Simulation summary

[PBE] B1 SiC (remark: doubtful: it includes the strain energy of another functional's geometry): energy relative to the R3m phase = 743.2 meV per atom